compound, case, theory, remark, result
Zn solute at the Σ5(210)[001] STGB in fcc Cu, 1 solute atom per 0.86 nm², RPBE, the same calculation in r2SCAN missed its lab check, segregation energy from a substitutional site in bulk Cu (negative if bound) (most stable site) -0.15 eV
Al segregated to the coincidence interface between Cu(111) and Ru(0001), "substituting on the most compressed Cu site, one solute atom per 0.72 nm², matched at 13:12 surface cells, rotated by 16.1°, Ru strained by -2.7% and -2.7%", DFT (r2SCAN), "not checked against measurements; an idealized interface, with no sites tried inside the Ru", segregation energy from a substitutional site in bulk Cu (negative if bound) 0.02 eV
Bi segregant at the Al-terminated Cu(111)/α-Al2O3(0001) coincidence interface, "on the most open Cu position, 1 solute per 0.72 nm², 13:4 surface-cell ratio, 13.9° in-plane rotation, Al2O3 under -4.2% and -4.2% strain", DFT (r2SCAN), "not checked against measurements; an idealized interface, with no sites tried inside the Al2O3; the cell's two interfaces act on each other across the thin layer", segregation energy from a substitutional site in bulk Cu (negative if bound) -1.48 eV
"Sn at the Cu/rock-salt TaN coincidence interface (Cu(111) ∥ TaN(111), Ta-terminated)", "0.72 nm² of interface per solute atom, surface cell ratio 13:9, relative rotation 13.9°, residual TaN strain -2.3% / -2.3%", RPBE, "not checked against measurements; an idealized interface, with no sites tried inside the TaN; the partner has distorted", segregation energy from a substitutional site in bulk Cu (negative if bound) (most stable site) -0.42 eV